## amorphous hydrogenated silicon carbonitride (a-SiCN:H) containing 39 at.% hydrogen (Si<sub>36</sub>N<sub>22</sub>C<sub>28</sub>H<sub>54</sub> model), reaction Si-C + HBr → Si-Br + H-C of one molecule with one Si-C bond, one representative 1.87 Å Si–C bond, first shell of attacked Si: 1 N + 3 C, of leaving C: 2 H + 2 Si at 105°, 113° and 117° from the bond, values at the reaction saddle point
r2SCAN+rVV10 results
remark: the glass is a bond-switching model; other bonds change too; the highest of 2 saddles
magnitude of the imaginary frequency with all other glass atoms fixed: 78 cm⁻¹
distance between the attacked Si and the leaving C: 2.69 Å
d(Si–Br) between the attacked atom and the Br from the molecule: 3.14 Å
separation between the incoming molecule's Br and the transferred H: 2.37 Å
distance between the leaving C and the transferred H: 1.11 Å

## borophosphosilicate glass with three B and two P to 14 Si (modelled as Si28B6P4O75), reaction P-O + H2O → P-OH + H-O of one molecule with one P-O bond, at one 1.56 Å bond picked as typical, with the attacked P bonded to 4 O, and the leaving O to 1 P and 1 Si at an angle of 147° to the bond, at the transition state
r2SCAN+rVV10 results
remark: the glass is a bond-switching model; other bonds change too; the highest of 2 saddles; the H passes by way of another atom; a higher saddle may lie on the way
magnitude of the imaginary frequency with all other glass atoms fixed: 635 cm⁻¹
distance between the attacked P and the leaving O: 1.55 Å
d(P–O) between the attacked atom and the O from the molecule: 2.13 Å
separation between the incoming molecule's O and the transferred H: 1.39 Å
distance between the leaving O and the transferred H: 2.70 Å

## carbon-doped oxide (SiCOH) with two CH3 for every three Si (amorphous Si<sub>27</sub>C<sub>18</sub>O<sub>45</sub>H<sub>54</sub> model), reaction Si-O + H2O → Si-OH + H-O of one molecule with one Si-O bond, transition state for one representative 1.63 Å bond, attacked Si coordinated to 3 O and 1 C, leaving O coordinated to 2 Si at 145° to that bond
r2SCAN+rVV10 results
remark: the glass is a bond-switching model
magnitude of the imaginary frequency with all other glass atoms fixed: 474 cm⁻¹
distance between the attacked Si and the leaving O: 2.00 Å
d(Si–O) between the attacked atom and the O from the molecule: 1.85 Å
separation between the incoming molecule's O and the transferred H: 1.12 Å
distance between the leaving O and the transferred H: 1.29 Å